| compound | case | theory | remark | result |
|---|---|---|---|---|
| N dangling bond (back-bonded to two Ga and one Al) near the Al₂O₃/Al₀.₂₅Ga₀.₇₅N(0001) interface | 1.1 Å into the Al0.25Ga0.75N from interface 2, the N face, (000-1), of Al0.25Ga0.75N against Al2O3, total charge 0, reaction: N-H → bare N + H on a nearby anion | HISS | one path at one site in one model; not checked against measurements | ΔE‡ (forward) 2.28 eV; backward barrier 0.12 eV; total-energy change from initial to final state 2.16 eV |
| amorphous Ga-Zn oxide (Ga:Zn = 2:1) | O atom (neighbours Ga at 1.85 Å (which has 4 O), Zn at 1.91 Å (5 O), Zn at 1.96 Å (4 O); 2.95 Å from the defect) at interstitial H (charge -1; as H on metal; nearest metals Ga at 1.7 Å, Zn at 1.8 Å, Ga at 2.2 Å, Zn at 3.0 Å and Ga at 3.1 Å) | LAK on r2SCAN geometries | such values missed their lab check; a learned potential made the glass; usually not the lowest form at this charge | NQCC C_Q for ¹⁷O 4.14 MHz; EFG tensor asymmetry 0.70 |
| amorphous indium gallium zinc oxide with an atomic ratio of In:Ga:Zn = 3:2:1 | In atom (with a share of the trapped electrons; neighbours O at 2.15, 2.23, 2.24, 2.26 and 2.61 Å; nearest metal In at 3.12 Å; 4.34 Å from the defect) at interstitial H (charge -1; as a hydroxyl; nearest metals Ga at 2.5 Å, In at 2.6 Å, Zn at 2.6 Å, Zn at 3.0 Å and In at 3.1 Å) | LAK on r2SCAN geometries | such values missed their lab check, which had only other elements; a learned potential made the glass; it may ionize in a larger cell; metals trap two of the electrons, and in HSE06 such forms are almost never as stable as charge +1; includes a lasting rearrangement of the glass | C_Q (e²qQ/h) of ¹¹⁵In 237 MHz; EFG tensor asymmetry 0.70 |
| pristine Si₀.₅Ge₀.₅(100) with buckled dimers in a p(2×2) arrangement | F atom (in F5W; bonded to W; F-W 1.86 Å) of reacted WF6 (split into F5W (on Ge and Si) and F (on Si)), coverage 0.82 per nm² | r2SCAN on r2SCAN+rVV10 geometries | one random arrangement of the alloy; other products may be lower | ground-state Bader charge of F -0.57 e |